First-principles data

| Crystal | Space group | Case | Method | Remark | Result |
|---|---|---|---|---|---|
| AlGa4Ir | No. 140 | -3.6% (001) biaxial strain | r2SCAN+rVV10 | doubtful: the average over energy may be far from the value at the Fermi level itself, and can even change the other way | electronic DOS in a window of about ±0.4 eV centered on the Fermi energy 0.354 states/eV per atom |
| C14H4S12 | No. 2 | +2.4% (010) biaxial strain | r2SCAN+D3(BJ) | - | m_e* 2.57 m₀ |
| Sr2Ba2Mg2P2BiSb | Cm | - | DFT (PBEsol) | - | directional harmonic mean hole mass ⟨1/m_h*⟩⁻¹ 0.282 m₀ |
| In4Cu4Se7S | No. 44 | -1.2% axial strain in the [010] direction | SG4 | - | mean atomic volume 23.5 Å^3/atom |